Simulation summary

When TaWRu3Co3 (space group P4mm, #99) ((001) in-plane biaxial strain of +1.5%) is calculated with revTPSS, the V/N is 13 Å³ per atom.